First-principles data

We ran r²SCAN+rVV10 on BaNiAs [P-6m2] and found that its atomic volume is 23.6 Å³/atom.

When Na5Pd6Pb3 [Cm] is calculated with r²SCAN, the theoretical density is 7.67 g/cm³, the cohesive energy of the solid is 3.00 eV/atom and the density of states at the Fermi level is 0.35 per eV per atom.

We ran r²SCAN on LuAuS2 [P2_1/c, monoclinic] and found that its theoretical density is 8.03 g/cm³, its formation energy with respect to competing phases is 67 meV/atom and its cohesive energy of the solid is 4.84 eV/atom.

We ran an optimally tuned hybrid with spin-orbit coupling on BaCd(CO3)2 [R-3c, rhombohedral] and found that its calculated bandgap is 7.24 eV.

When LuU2SbO4 [P4/mmm, tetragonal] is calculated with r²SCAN, the theoretical density is 10.50 g/cm³, the formation energy with respect to competing phases is 15 meV/atom and the cohesive energy of the solid is 6.70 eV/atom.

When AgPtF6 [P-1, triclinic] is calculated with r²SCAN+rVV10, the highest magnetic moment on any atom is 0.49 μB, the spontaneous magnetization is 0.00 T and the energetic preference for ferromagnetism over the lowest-lying alternative ordering is -2 meV per magnetic atom.

We ran HSE06 on KAlTiO4 [P-3] and found that its calculated bandgap is 6.52 eV.

We ran r²SCAN+rVV10 on Tl2HgO2 [C2/m, monoclinic] and found that its formation energy with respect to competing phases is 33 meV/atom.

When RaCa5Bi4 [P-3m1] is calculated with r²SCAN+rVV10, the ΔEf is -1.06 eV/atom.

When Rb6CdO4 [P6_3mc, hexagonal] is calculated with r²SCAN, the calculated bandgap is 1.90 eV.

We ran r²SCAN+rVV10 on Mg4Mn2As2Te3 [R-3m, rhombohedral] and found that its total magnetic moment per atom is 0.00 Bohr magnetons per atom.

When mu-Nb6Co7 is calculated with PBE, the ΔEf is -0.18 eV/atom.

When SrMg2As2 [P-3m1, trigonal] is calculated with PBE, the theoretical density is 3.73 g/cm³, the formation energy with respect to competing phases is -127 meV/atom and the cohesive energy of the solid is 3.08 eV/atom.

We ran r²SCAN on Zr3Co3In3H2 [P-62m] and found that its atomic volume is 14.8 Å³/atom.

When Ag2CoF6 [Pc] is calculated with r²SCAN, the highest magnetic moment on any atom is 2.92 μB and the spontaneous magnetization is 0.00 T.

We ran HSE06 on KNaHgTe2 [P3m1, trigonal] and found that its calculated bandgap is 0.61 eV.